With r2SCAN+rVV10//rev-vdW-DF2, we obtain for the reaction cyclo[C(CHCH)CHCHCHCHCH]* → cyclo[C(CCH)CHCHCHCHCH]* + H* on Mo(110) (remark: the same calculation in rev-vdW-DF2 missed its lab check) a forward activation barrier from the adsorbed reactant of 0.46 eV. With rev-vdW-DF2, we obtain for HCOOH* → COOH* + H* on EtCp-precovered Ru(0001) (1.9 EtCp/nm²) (simulation cell of 1.59 nm² in the surface plane) (remark: this method missed its lab check on clean surfaces' barriers) a forward activation barrier from the adsorbed reactant of 0.32 eV and a reverse activation energy relative to the separately adsorbed products of 1.13 eV.